Calculated properties

| Formula | Symmetry | Theory | Net magnetic moment [μB/atom] |
|---|---|---|---|
| Ag2HgSnSe4 | I-4 | r2SCAN+rVV10 | 0.00 |
| GdTeCl | Pmmn | r2SCAN+rVV10 | 0.00 |